Calculated properties

Q: What does r2SCAN give for Sr2NiPt4Ge3 (P-4m2)?
A: The total DOS at the Fermi energy calculated with SOC is 0.54 per eV per atom.